Calculated properties

Calculations on an O atom (bonded to 3 Ga; 3.66 Å from the defect) at interstitial H (charge -1; as H on metal; nearest metals Ga at 1.6 Å, Ga at 2.3 Å, Ga at 3.0 Å, Ga at 3.1 Å and Ga at 3.2 Å) in amorphous Ga2O3 with r²SCAN (remark: not checked against measurements; a learned potential made the glass; usually not the lowest form at this charge; without the cell's charged background, about 0.2 eV higher per unit of positive charge; with the core hole its sign may differ) yield an O 1s binding energy shift in the initial-state approximation, relative to the O mean in the pristine film of -0.19 eV and an initial-state oxygen 1s core-electron binding energy minus that of the same atom without the defect of -0.65 eV.
With r2SCAN-D4//ωB97X-D3(BJ), we obtain for the gas-phase protolysis SiCl(CH3)3 + CH3C(O)OH → Si(CH3)3(OC(CH3)(O)) + HCl (remark: the same calculation in ωB97M-V missed its lab check on activation energies) a ΔH‡(298 K) relative to separated reactants on the singlet surface of 80.7 kJ/mol.
Calculations on La/P co-doped tetragonal HfO2 (P42/nmc) with 6.25% La and 6.25% P on the cation sites (relaxed lattice parameters and positions (zero stress), one Hf28La2P2O64 SQS, no configurational averaging) with r2SCAN+rVV10 (remark: the tetragonal cell is distorted, and is tetragonal only on average) yield a volumetric mass density of 9.780 g/cm³.
With r2SCAN ΔSCF on r2SCAN+rVV10 geometries, we obtain for an O atom (in C4H10InO3; bonded to 2 O) of the adsorbed product of the step O-InEt2* + O3 → O-InEt(OOOEt)* (earlier: InEt3 binds at O-H and loses Et as C2H6) on (101) face of alpha-cristobalite SiO2 carrying 4.9 hydroxyls per square nanometre as single silanols (at a coverage of 0.61/nm²) (remark: its lab check passed, but had no case like this; the product may have lower forms) a binding energy Eb of the oxygen 1s level with respect to the vacuum level of the surface without adsorbates (calibrated to one measured line) of 540.30 eV, an EB(O 1s) − EB(substrate O 1s) of 2.33 eV, an initial-state component of the O 1s binding energy shift with respect to the substrate line of 2.84 eV and a core-hole screening contribution to the O 1s BE shift relative to the substrate signal of -0.51 eV.
Calculations on an F atom (bonded to Mo; 3.0 Å above the adsorbate-free surface's top heavy atom) of intact adsorbed MoF6 on clean Si-Co-Si trilayer-terminated CoSi2(111) (at a coverage of 0.91/nm²) with RPBE ΔSCF on r2SCAN+rVV10 geometries (remark: its lab check passed, but had no case like this; partly dissociated, with a bond stretched by over 18%; at best metastable, as a reacted form is lower) yield a BE(F 1s) relative to the Fermi edge with single-line experimental calibration of 683.74 eV.
With HSE06-D3(BJ)//r2SCAN+rVV10, we obtain for the reaction GeH4(g) → GeH3* + H* (dissociative adsorption; GeH3 goes to the N atom and H to the Al atom) at two bonded surface atoms (bare Al and bare N) on clean AlN(11-20) (1.07 nm² cell) (remark: its k-points omit Γ, so the gap may be too wide) a computed electronic gap of the thin slab model with its surface states prior to the reaction step of 4.75 eV, a position of the slab's highest filled level on the vacuum scale prior to the reaction step of -6.55 eV, a vacuum-aligned lowest empty level of the slab before the surface reaction of -1.80 eV, a computed thin-slab band gap with surface states for the activated complex of 4.22 eV and a computed gap between the highest occupied and lowest unoccupied levels of the thin slab bearing the adsorbed products (surface states included) of 4.00 eV.
Calculations on the oxidation of the Si-C bond in Si(OSiH3)(OH)2-CH3 (a low-k organosilicate cluster model) by HO2⁻ in aqueous solution (1 M etchant, +3 explicit H2O, multi-step oxidation) with ωB97M-V/C-PCM//B3LYP-D4 (remark: this method missed its lab check) yield a ΔG of the reactant complex vs. separated reactants (25 °C) of -15.7 kJ/mol, a Gibbs energy of activation Δ‡G for TS1 measured from the isolated reactants (formation of the Si-O bond, 25 °C) of 29.7 kJ/mol, a Gibbs energy of the addition intermediate at 25 °C measured from the isolated reactants of 6.7 kJ/mol and a relative free energy of the product complex (PC) at 25 °C, with the sum of the isolated reactants set to zero of -341.3 kJ/mol.
With PBEsol ΔSCF on r2SCAN+rVV10 geometries, we obtain for an F atom (bonded to P of the surface; one of 2 alike) of reacted NF3 (split into N (on In and P), 2 × F (on P) and F (on In)) on InP(110) (clean surface) (at a coverage of 0.68/nm²) (remark: not checked against measurements; other products may be lower) a F 1s binding energy shift relative to F bonded to N in gas-phase NF3 of -3.90 eV.
Calculations on a vacancy on the oxygen sublattice paired with a vacancy on the oxygen sublattice in m-HfO2 (first O site 4-coordinate by Hf, mean 2.20 Å, second O site 3-coordinate by Hf, mean 2.08 Å, spin-only moments 0 μB (charge +2) and 1 μB (charge +1), charge +2 in a higher-lying local minimum) with DD-r2SCAN (remark: the pair isn't bound at some charges; the host also self-traps holes; such values missed their lab check) yield a vertical emission energy for radiative hole capture at charge state +1 of 3.19 eV and a vertical photoionization energy for hole emission from charge state +2 of 4.89 eV.
Calculations on the removal of one surface atom as GeCl4(g) on H-terminated Ge(100)-(2×1), one H per dimer atom, with 4.7 HCl per nm² adsorbed (surface unit cell of 1.28 nm²) with HSE06//r2SCAN+rVV10 (remark: not checked against measurements; a rebuilt layer, which a real surface needn't reach; an upper bound) yield an energy cost of removal at the easiest site found, with any ligands abstracted from the surface of 2.08 eV.
With HSE06, we obtain for a potassium-on-gallium substitution in luzonite Ga0.75Al0.25As (space group P-43m) (atomically ordered alloy) a maximum stable charge state of 1 e and a q_min (lowest stable charge state) of -2 e.
With harmonic transition-state theory on rev-vdW-DF2, we obtain for dissociation of adsorbed CHCHNH2 into CHCHNH* and H* on Al-terminated NiAl(100) (remark: this method missed its lab check on barriers) a base-10 logarithm of the forward reaction rate constant in s⁻¹ at 200 °C of 2.4, a base-10 logarithm of the forward reaction rate constant in s⁻¹ at 300 °C of 4.4, a base-10 logarithm of the forward reaction rate constant in s⁻¹ at 400 °C of 5.8 and a log10 of the backward rate constant in site⁻¹ s⁻¹ at 300 °C and unit coverages of -0.9.
With HSE06 on r2SCAN geometries, we obtain for F-43m InAs with [Hg_In] = 1.1×10²¹ cm⁻³ (6.25% of In sites) (neutral dopants in a periodic supercell, lattice constants fixed at the undoped r2SCAN+rVV10 values, without SOC) (remark: this method missed its lab check) a computed carrier-induced bandgap shift at matched hole density (undoped host, uniform neutralising background) of -0.011 eV, an optical gap widening in a charged cell of the undoped host with as many holes and a uniform negative background of 0.585 eV, an optical effective mass for the same hole doping modelled by a uniform neutralising background instead of dopants of 0.478 m0 and an unscreened plasma energy Ep of the host crystal with the same hole density compensated by jellium instead of dopant ions of 1.79 eV.
With GGA-PBEsol, we obtain for interstitial carbon in sinoite (Si2N2O) (at the energy minimum of the migration path) (remark: a rival form or path lies close; not checked against measurements) a V_rel (q = 0) of 7.3 Å³.
Calculations on HCOOH* decomposition into HCO* and OH* on the Ir(111) surface carrying 1.9 acac groups per nm² (1.61 nm² cell, acac: acetylacetonate) with RPBE//rev-vdW-DF2 (remark: any barrier to entering the layer is left out) yield a saddle-point energy with respect to the gaseous reactant of 0.60 eV.
Calculations on an O atom (bonded to 2 Ga and 2 Zn; 2.44 Å from the defect) at an O vacancy holding two H (charge 0; as two H on metals; the missing O was bonded to 3 Ga; nearest metals Ga at 1.8 Å, Ga at 2.1 Å, Ga at 2.2 Å, Ga at 3.1 Å and Zn at 3.4 Å) in amorphous Ga-Zn oxide (Ga:Zn = 5:1) with LAK on r2SCAN geometries (remark: such values missed their lab check; a learned potential made the glass) yield a ¹⁷O quadrupole coupling C_Q (eQV_zz/h) of 4.01 MHz.